Computed values

PdNi5 (P-6m2), (11-20) surface, 5.1 Å film | r2SCAN | mean distance to the nearest neighbour: 2.386 Å | distance between the film's outermost nuclei: 4.297 Å | shortest distance between two atoms: 2.327 Å
Ir1 Nb8 (I4/mmm, no. 139) | HSE06 | calculated band gap: 0.00 eV
RbMgMnCl6 (C2) | r2SCAN | net magnetic moment: 0.44 μB per atom
Bi1 Cu1, 2D slab | vdW-DF3-opt1 | work function: 3.96 eV
Ge2 Mo1 Si4 Ta2 (C2, no. 5), neutral Si vacancy (next to 2 Ge, 3 Mo, 3 Si and 2 Ta), supercell size: 27 atoms, reference: pure elements | PET-OMat-S (machine-learned potential) | formation energy: 1.10 eV
gold monoiodide (AuI) (Fddd, no. 70), Br incorporated on the I sublattice, substitution level 1/16 | rVV10 | substitution energy: -0.02 eV
Cu3In2 (P-3m1) | r2SCAN | density of states within about 0.4 eV of the Fermi level: 0.223 states/eV per atom
Ti4NbGa3 (I4/mcm), (101) surface, 6.7 Å film | r2SCAN | net magnetic moment: 0.39 μB per atom
Li4Si2TeSe4S (Cm) | WC | mean electron effective mass: 0.55 electron masses
N3 Sc2 Y1 (100) surface (Cmcm, no. 63), slab thickness = 5.7 Å | PET-MAD-S 1.6 (machine-learned potential) | surface energy: 1.67 J/m²
Ba4 Cu1 Zn1 (P4/mmm, no. 123) | PET-OMat-S (machine-learned potential) | lowest optical phonon at the zone centre (negative if imaginary): 21.54 cm⁻¹
ordered W₀.₅Mo₀.₅TeS₀.₅Se₀.₅, 2D slab | Stillinger-Weber (force field) | energy of mixing from WMoS3Se and WMoTe3Se as such sheets: 49.60 meV/atom